{"formula": "Rb2HgS2", "sg": "C2/m", "xc": "HSE06", "calculated energy gap [eV]": 3.24}
{"formula": "GdNbN2", "sg": "P63/mmc", "xc": "PBE", "formation energy [eV per atom]": -1.36}
{"formula": "Fe5CoP3", "sg": "Amm2", "xc": "r²SCAN", "volume per atom [Å^3/atom]": 10.9}
{"formula": "Fe2AsS3", "sg": "P21", "xc": "r²SCAN", "maximum local magnetic moment [μ_B]": 1.21, "magnetisation μ_0M [T]": 0.14, "energy change from FM to the most stable non-FM ordering [meV per magnetic atom]": 2}
{"formula": "ThUO4", "sg": "I4/mcm", "xc": "r²SCAN", "remark": "the magnetic order is undecided", "magnetic moment per atom [Bohr magnetons per atom]": 0.33}
{"formula": "Si(NH3)H3I", "sg": "Pmn21", "xc": "r²SCAN+D4", "density [g/cc]": 2.32, "energy above the lowest-energy combination of other phases [meV atom⁻¹]": 20}
{"formula": "NaAlV3O8", "sg": "Cm", "xc": "r²SCAN+U", "formation energy [eV per atom]": -2.58}
{"formula": "Mn2RuPt", "sg": "I4/mmm", "xc": "PBE", "volume per atom [Å^3/atom]": 13.6}
{"formula": "TiPdP", "sg": "P-62m", "xc": "r²SCAN", "volume per atom [Å^3/atom]": 14.4}
{"formula": "Fe3O4", "sg": "I41/amd", "xc": "r²SCAN+U", "formation energy [eV per atom]": -1.63, "observed": "Fe3O4 (Fd-3m): formation enthalpy -1118.4 kJ/mol"}
{"formula": "LaPtAs", "sg": "P63/mmc", "xc": "r²SCAN", "G [GPa]": 45, "elastic modulus (E) [GPa]": 119}
{"formula": "Ca4Ga3", "sg": "P4/mmm", "xc": "PBEsol, harmonic", "lowest non-acoustic phonon frequency at Γ using the PBEsol functional (negative values denote imaginary modes) [1/cm]": 17, "highest zone-centre vibrational frequency in PBEsol neglecting LO–TO splitting [1/cm]": 195, "lowest phonon frequency at cell-doubling q-points (PBEsol, negative if imaginary) [1/cm]": -47, "PBEsol frequency of the most unstable phonon mode (negative, or 0 if no mode is unstable) [1/cm]": -47, "maximum lattice vibrational frequency at the PBEsol level [1/cm]": 209}